First-principles data

We ran RPA@r²SCAN on hexagonal MoN2 [P-6m2] and found that its formation energy is -0.20 eV/atom. When monoclinic RbAlP [C2/m] is calculated with HSE06, the electron effective mass is 0.45 m_e. When monoclinic Mg2ZnCdSSe3 [Cm] (1:1 superlattice) is calculated with GLLB-SC, the electron effective mass is 0.17 m_e. When AgNiIn2 [P-6m2] is calculated with MACE-MPA-0 (machine-learned potential), the elastic constant C44 is 14.61 GPa, the highest zone-centre vibration of the computed cell is 185.6 cm⁻¹, the Poisson's ratio (Hill average) is 0.443, the longitudinal speed of sound in a polycrystal is 2.977 km/s, the transverse speed of sound in a polycrystal is 0.953 km/s and the elastic Debye temperature is 121.2 K.